Compound  Space group  Case  Method  Remark  Result
PtAl2  Fm-3m  dissolved Cu, rich limits set by the pure elements or spontaneous vacancies, ignoring other compounds  RPBE on r²SCAN geometries  the same calculation in r2SCAN missed its lab check  Pt-rich equilibrium activation enthalpy of diffusion via V_Al, with its most stable site as the zero of energy 1.63 eV; equilibrium activation energy Q for diffusion via Al vacancies in the Al-rich limit, measured from its lowest-energy site 4.75 eV
purple plague  Fm-3m  Nb impurity, chemical potentials bounded by the elemental phases or spontaneous vacancy formation, competing compounds not considered  PBEsol on r²SCAN geometries  the same calculation in r2SCAN missed its lab check  Au-rich equilibrium activation enthalpy of diffusion via V_Al, with its most stable site as the zero of energy 2.18 eV; equilibrium activation energy Q for diffusion via Al vacancies in the Al-rich limit, measured from its lowest-energy site 2.86 eV
rhodium aluminide  Pm-3m  Ir impurity, chemical potentials bounded by the elemental phases or spontaneous vacancy formation, competing compounds not considered  optB86b-vdW on r²SCAN geometries  the same calculation in r2SCAN missed its lab check; this route is in doubt  Rh-rich equilibrium activation enthalpy of diffusion via V_Al, with its most stable site as the zero of energy 2.84 eV; equilibrium activation energy Q for diffusion via Al vacancies in the Al-rich limit, measured from its lowest-energy site 8.03 eV